Calculated properties

Calculations on subsurface interstitial O under the stepped Ru(10-15) surface (the most weakly bound atom of an adsorbed layer of 14.8 O atoms/nm² (15 per cell), with the others left on the surface, most stable site 2.15 to 4.3 Å deep) with rev-vdW-DF2 (remark: this method missed its lab check on pure metals) yield an energy relative to the O adatom of 2.65 eV.
With RPBE on rescaled rev-vdW-DF2 geometries, we obtain for subsurface O (interstitial) at stepped Rh(211) (weakest-bound O at 5.6 atoms/nm² (4/cell), most stable subsurface site at depth ≤ 2.15 Å, others still adsorbed) (remark: the same calculation in rev-vdW-DF2 missed its lab check on pure metals) an energy relative to the O adatom of 1.97 eV.